Calculated properties

cubic ZnRhRuTi(110) slab (F$\bar{4}$3m, No. 216), slab thickness = 10.6 Å by PBEsol => work function 4.7 eV
CoPdNi5 (R3m), (11-20) surface, 6.3 Å film by PBEsol => work function 4.7 eV
cubic IrRuMnNb(110) slab (F$\bar{4}$3m, No. 216), slab thickness = 8.7 Å by TM => work function 4.7 eV
Pd3Te2 (Cmcm), (110) surface, 14.8 Å film by PBEsol => work function 4.7 eV
cubic thorium monoantimonide (ThSb) (Pm$\bar{3}$m, No. 221), (110) facet, slab thickness = 10.8 Å by r2SCAN => work function 3.5 eV
rhombohedral Ga$_{4}$CuNi$_{2}$Y(11$\bar{2}$0) slab (R$\bar{3}$m, No. 166), slab thickness = 8.1 Å by r2SCAN => work function 4.3 eV
VHf$_{2}$S$_{4}$Te$_{2}$, two-dimensional crystal by HSE06 (remark: doubtful) => work function 6.2 eV
tetragonal PtLaBN(100) slab (P4/nmm, No. 129), slab thickness = 3.8 Å by HSE06 => work function 2.8 eV
Sc2NiIn2Sn4 (Cmmm), (100) surface, 8.5 Å film by LDA => work function 4.2 eV
rhombohedral Ru$_{4}$WTi$_{3}$(11$\bar{2}$0) slab (R$\bar{3}$m, No. 166), slab thickness = 8.6 Å by HSE12s => work function 4.7 eV
tetragonal Cu$_{2}$Y$_{2}$Mg(100) slab (P4/mbm, No. 127), slab thickness = 3.8 Å by r²SCAN+SOC => work function 3.0 eV
IrPtSi (F-43m), (110) surface, 6.0 Å film by vdW-DF => work function 5.2 eV
CoNbTi$_{2}$, (110) surface slab, ca. 8 Å thick, in the ordered crystal's own setting, outermost Co sites occupied by Ni by BEEF-vdW => work function 4.3 eV
monoclinic CuNi$_{8}$Co$_{4}$(100) slab (C2/m, No. 12), slab thickness = 11.6 Å by PBEsol => work function 4.6 eV
Y4RuNi3 (P4/mmm), (110) surface, 7.1 Å film by SOGGA => work function 3.5 eV
hexagonal CuMgAs(10$\bar{1}$0) slab (P6$_{3}$mc, No. 186), slab thickness = 17.7 Å by HSE06 => work function 4.6 eV